Simulation summary

formula  symmetry  case  theory  remark  result
amorphous InGaZnO4  -  O atom (bonded to 1 Ga and 2 Zn; 3.55 Å from the defect) at an O vacancy (charge +2; the missing O was bonded to 1 In, 1 Ga and 1 Zn; nearest metals In at 2.1 Å, Zn at 2.2 Å, Ga at 2.4 Å, Zn at 2.9 Å and Zn at 3.0 Å)  HSE06 on r²SCAN geometries  such values missed their lab check; a learned potential made the glass  quadrupole coupling C_Q of ¹⁷O 4.64 MHz
gas-phase reaction Zr(NMe2)3(OH) → Zr(NMe2)2(OH) + NMe2  -  -  ωB97M(2)//PBE0-D3(BJ)  not checked against measurements  bond dissociation enthalpy at 298 K 368.4 kJ/mol
AlSb  #216  vacancy Frank partial, b = 1/3⟨111⟩, ξ = ⟨110⟩, SF plane (111), best core geometry from the search, dipole configuration under periodic boundary conditions, core spacing 18 Å  r2SCAN meta-GGA  not checked against measurements  smallest bond angle (at the Al core) 88 degrees; largest bond angle (at the Al core) 144 degrees; lowest change in an atom's Voronoi volume from the bulk (at the Al core) -7.0 %; highest change in an atom's Voronoi volume from the bulk (at the Al core) 17.9 %
the gas-phase dissociative ionization e⁻ + SnH2(iPr) → SnH(iPr)⁺ + H + 2 e⁻  -  -  ωB97M-V//ωB97X-D3(BJ)  not checked against measurements  thermochemical threshold energy at 0 K 9.63 eV
P63mc GaN containing 2.7×10²¹ cm⁻³ of Sn_Ga substitutional defects (6.25% of Ga sites)  -  neutral dopants in a periodic supercell, undoped r2SCAN lattice parameters, without SOC  TASK on r²SCAN geometries  not checked against measurements; the mass is rough, as the band is strongly mixed  band velocity relative to the undoped band's (corrected for the array's band folding, at the Fermi surface) 0.85
Si  -  Fe_Si, charge 0, spin 2, about Cs symmetry, nucleus: Si with 4 Si at 2.34 to 2.36 Å, 3.92 Å from the atom with the most spin, mean of 3 alike  HSE06 hybrid DFT  the isotropic part lacks core polarization  principal ²⁹Si hyperfine value (smallest in size) -3.53 MHz; principal ²⁹Si hyperfine value (middle in size) -3.77 MHz; principal ²⁹Si hyperfine value (largest in size) -6.52 MHz
Hf0.5Zr0.5O2 in the antipolar Pbca structure with a cation-site Si doping level of 3.12%  -  fully relaxed, single Zr16Hf15SiO64 SQS  DFT (PBEsol)  not checked against measurements  energy relative to the polar Pca21 phase -0.2 meV per formula unit
the gas-phase oxidative addition IrCl3 + NH3 → IrH(NH2)Cl3  -  -  transition-state theory with Eckart tunneling on PW6B95-D3(BJ)//ωB97X-D3(BJ)  the same calculation in ωB97M-V missed its lab check on rates; needs a change of spin, so may be far slower; may be far slower at low pressure; the pair may be trapped as a complex; strong spin-orbit coupling is left out  log10 of the rate constant in cm³ molecule⁻¹ s⁻¹ (100 °C, triplet path, high-pressure limit) -13.5; log10 of the rate constant in cm³ molecule⁻¹ s⁻¹ (200 °C, triplet path, high-pressure limit) -13.5; log10 of the rate constant in cm³ molecule⁻¹ s⁻¹ (300 °C, triplet path, high-pressure limit) -13.5; log10 of the rate constant in cm³ molecule⁻¹ s⁻¹ (400 °C, triplet path, high-pressure limit) -13.4
4H-SiC  -  N_i-N_i pair, 4H polytype, charge 0, C1 symmetry, local vibrational mode: the 5th highest of 5 found about its light atoms, in a phonon gap  r2SCAN meta-GGA  its lab check passed, but had no case like this  harmonic wavenumber 709 cm-1; harmonic wavenumber (¹⁵N in place of ¹⁴N at both of the defect's N) 706 cm-1
bare Ir(111) surface  -  surface Ir atom (bonded to H and 9 Ir; level with the adsorbate-free surface's top heavy atom) beside reacted HCHO (split into CHO (on Ir) and H (on Ir)), at a coverage of 0.98/nm²  r²SCAN ΔSCF on r²SCAN+rVV10 geometries  other products may be lower  core-level Ir 4f7/2 binding energy (from the Fermi level, calibrated to one measured line) 60.54 eV; core-level Ir 4f7/2 binding-energy shift (relative to the substrate's own line) -0.27 eV; initial-state part of the Ir 4f7/2 shift (relative to the substrate's own line) -0.44 eV; final-state (screening) part of the Ir 4f7/2 shift (relative to the substrate's own line) 0.17 eV
the reaction cyclo[C(CHC)CCHCHCH]* → cyclo[C(CHC)CCCHCH]* + H* on Al-terminated RuAl(100)  -  -  harmonic transition-state theory on optB88-vdW//rev-vdW-DF2  the same calculation in rev-vdW-DF2 missed its lab check on barriers  log10 of the forward rate constant in s⁻¹ (200 °C) -2.9; log10 of the forward rate constant in s⁻¹ (300 °C) 0.1; log10 of the forward rate constant in s⁻¹ (400 °C) 2.2; log10 of the backward rate constant in s⁻¹ (300 °C, per site at unit coverages) 1.6
GaN  -  v_Ga-B_Ga pair, charge -1, spin 1, about C1 symmetry, nucleus: B with 4 N at 1.60 to 1.66 Å, part of the defect, 1.6 Å from the atom with the most spin  HSE06 hybrid DFT  -  quadrupole coupling eQVzz/h of ¹¹B -0.23 MHz; field-gradient asymmetry η 0.31; net spin on the atom (in its Voronoi cell) -0.012 electrons; net s spin on the atom (in its PAW sphere) -0.005 electrons; net p spin on the atom (in its PAW sphere) -0.015 electrons